Simulation summary

Compound, Space group, Method, Mean atomic volume [A^3/atom]
BeCd4Se3Te2, Imm2, SevenNet-l3i5 (machine-learned potential), 29.6